First-principles data

CaHfN2 (R-3m, no. 166) by r2SCANh → high-frequency dielectric constant 7.37, lowest zone-centre optical mode frequency 129 cm^-1, highest optical phonon frequency for q → 0 including the nonanalytic term 641 cm^-1
GeSiO3 (R-3) by r2SCAN+rVV10 → max. principal κL (300 K, BTE, r2SCAN) 28.16 W/m-K
K2Ni3Ge5O14 (P-1, no. 2) by Boltzmann equation in r2SCAN+U → coherence fraction κC/κL at 300 K (r2SCAN+U, BTE) 27.63 %, mean phonon Γ/ω (r2SCAN+U, 300 K) 4.6 %
Bi2WO6 (Aea2, no. 41) by HSE06 with spin-orbit coupling → Eg,dir − Eg (HSE06+SOC) 0.00 eV, SOC-induced band gap narrowing (HSE06) 0.04 eV